Simulation summary

Q: What does r2SCAN give for La2AuIn3 in Pmm2?
A: The total magnetic moment per atom is 0.07 μ_B/atom.

Task: estimate the r2SCAN+U result for La2ScTiO6 in P2_1/c.
Answer: effective mass of holes in the b direction 3.9 m₀, mh* (10° from c) 10 m₀ and hole effective mass at 10° from the a* axis 36 m₀

Task: estimate the r2SCAN result for LaCo2Zn in R-3m.
Answer: plasma energy ħω_p 3.15 eV, vF,rms 3.57 ×10⁵ m/s, ρ·λ 19.2 ×10⁻¹⁶ Ω m², smallest intraband plasma frequency 2.88 eV, largest intraband plasma frequency 3.27 eV and best-axis ρλ 18.7 ×10⁻¹⁶ Ω m²

Q: What does r2SCAN give for Ca2Pt4ZnSn3 in P-4m2?
A: The electronic density of states N(EF) with SO coupling is 0.55 per eV per atom.

Q: What does r2SCAN give for Ca2Ni2Ge2N in C2/m?
A: The Vzz at the N nucleus is -1.15 ×10²¹ V/m², the EFG asymmetry parameter η at the N site is 0.82, the magnitude of the N quadrupole coupling constant is 0.570 MHz and the highest NQR transition frequency for N is 0.545 MHz.

Task: estimate the r2SCAN+rVV10 result for kagome metal KV3Sb5.
Answer: volume dependence of the magnetic moment, ∂ln m/∂ln V 1.03 and bulk modulus 28.4 GPa

Task: estimate the r2SCAN result for Ca3Cu3Ga8 in Immm.
Answer: volume 17.8 Å3/atom

Task: estimate the r2SCAN+rVV10 result for Ca2In4Bi3 in C2/m.
Answer: orbital-resolved DOS at EF for Ca 3d (eV⁻¹ per Ca atom) 0.39, orbital-resolved DOS at EF for In 5s (eV⁻¹ per In atom) 0.12, orbital-resolved DOS at EF for In 5p (eV⁻¹ per In atom) 0.35, orbital-resolved DOS at EF for Bi 6s (eV⁻¹ per Bi atom) 0.025 and orbital-resolved DOS at EF for Bi 6p (eV⁻¹ per Bi atom) 0.49

Task: estimate the r2SCAN+rVV10 result for NiPdNbTe3 in P2_1/m.
Answer: intensity reflection coefficient at 450 nm 46 %, intensity reflection coefficient at 550 nm 45 %, intensity reflection coefficient at 633 nm 45 % and intensity reflection coefficient at 650 nm 45 %

Q: What does r2SCAN give for La2Cd3Sn3 in Pmmm?
A: The enthalpy of formation is -0.51 eV/atom.

Q: What does r2SCAN+rVV10 shifted to the HSE06 gap give for Ca4PCl5 in C2/m?
A: The refractive index at 589 nm nearly normal to the ab plane is 1.94, the refractive index at 589 nm for light polarized at 7° to a is 1.97 and the refractive index nb at 589 nm is 2.02.

Task: estimate the r2SCAN result for Y6In2Ga in P-62m.
Answer: orbital-resolved DOS at EF for Y 4d (eV⁻¹ per Y atom) 0.69, orbital-resolved DOS at EF for In 5s (eV⁻¹ per In atom) 0.015, orbital-resolved DOS at EF for In 5p (eV⁻¹ per In atom) 0.32, orbital-resolved DOS at EF for Ga 4s (eV⁻¹ per Ga atom) 0.006 and orbital-resolved DOS at EF for Ga 4p (eV⁻¹ per Ga atom) 0.31

Task: estimate the r2SCAN result for Mg2RuB6 in Pbam.
Answer: unscreened Drude plasma energy 2.51 eV, lowest unscreened intraband plasma energy over electric-field directions 1.75 eV, lowest bulk plasmon energy 20.93 eV, solar absorptance of an opaque sample 59 %, visible transmittance T_vis at a film thickness of 10 nm 37 % and width of the hyperbolic frequency range 0.00 eV

Q: What does r2SCAN give for MgZn11Ga in C2/m?
A: The number of electrons in occupied 3d states per Zn atom is 10, the centroid of the occupied Zn 3d PDOS (EF = 0) is -7.99 eV, the number of electrons in occupied 4s states per Ga atom is 1.6, the centroid of the occupied Ga 4s PDOS (EF = 0) is -7.32 eV, the number of electrons in occupied 4p states per Ga atom is 3.7 and the centroid of the occupied Ga 4p PDOS (EF = 0) is -4.29 eV.

Q: What does r2SCAN+rVV10 give for MgHg2Se3 in Imm2?
A: The number of electrons in occupied 5d states per Hg atom is 10, the centroid of the occupied Hg 5d PDOS (E_VBM = 0) is -6.36 eV, the number of electrons in occupied 4p states per Se atom is 5.1 and the centroid of the occupied Se 4p PDOS (E_VBM = 0) is -2.20 eV.

Q: What does r2SCAN give for Ca2MgRh4Ge3 in P-4m2?
A: The ε2^inter(3 eV) is 9.4 and the ε2^inter(5 eV) is 5.0.